Computed values

| Formula | Space group | System | Functional | Result |
|---|---|---|---|---|
| ordered Cd₀.₂₅Zn₀.₇₅S₀.₅Te₀.₅ | R3m | - | Stillinger-Weber (force field) | wavenumber of the lowest-lying optical phonon at the Brillouin zone centre (negative if imaginary) 44.37 cm^-1 |
| UPt₄B | P6/mmm | - | MACE-MPA-0 (machine-learned potential) | wavenumber of the lowest-lying optical phonon at the Brillouin zone centre (negative if imaginary) 35.74 cm^-1 |
| rhombohedral Lu6MoO12 | R-3 | - | PET-OMAD-S (machine-learned potential) | wavenumber of the lowest-lying optical phonon at the Brillouin zone centre (negative if imaginary) 64.10 cm^-1 |
| CdSnSTe | R3m | - | SevenNet-l3i5 (machine-learned potential) | wavenumber of the lowest-lying optical phonon at the Brillouin zone centre (negative if imaginary) -64.77 cm^-1 |
| MnAl₂Pb | P6₃/mmc | - | MACE-MPA-0 (machine-learned potential) | wavenumber of the lowest-lying optical phonon at the Brillouin zone centre (negative if imaginary) 53.09 cm^-1 |
| hexalithium uranate (Li₆UO₆) | R-3m | (0001) biaxial strain, ε = +1% | DFT-r2SCAN | wavenumber of the lowest-lying optical phonon at the Brillouin zone centre (negative if imaginary) 62.20 cm^-1; mean electronic dielectric constant ε∞ 3.032; n_avg (long-wavelength limit, mean over directions) 1.741; birefringence n∥ − n⊥ relative to the optic axis -0.071 |
| Y₃Au₂Cu₃ | P-62m | - | PET-OMat-S (machine-learned potential) | wavenumber of the lowest-lying optical phonon at the Brillouin zone centre (negative if imaginary) 36.15 cm^-1 |
| Bi₂CN₂O₂ | P-3m1 | - | SevenNet-l3i5 (machine-learned potential) | wavenumber of the lowest-lying optical phonon at the Brillouin zone centre (negative if imaginary) 47.23 cm^-1 |
| Sc₆ZnSe₂ | P-62m | - | PET-OMat-S (machine-learned potential) | wavenumber of the lowest-lying optical phonon at the Brillouin zone centre (negative if imaginary) 73.39 cm^-1 |
| carbon dioxide (CO₂) | P4₂/mnm | at 0.5 GPa | DFT (LDA) | wavenumber of the lowest-lying optical phonon at the Brillouin zone centre (negative if imaginary) 132.1 cm^-1 |
| CBrN | P4/nmm | at 0.5 GPa | PET-OMAD-S+D3(BJ) (machine-learned potential) | wavenumber of the lowest-lying optical phonon at the Brillouin zone centre (negative if imaginary) 69.10 cm^-1 |
| ordered Pb₃MgTe₀.₅S₀.₅Se₃ | I4mm | - | SevenNet-0 (machine-learned potential) | wavenumber of the lowest-lying optical phonon at the Brillouin zone centre (negative if imaginary) -89.03 cm^-1 |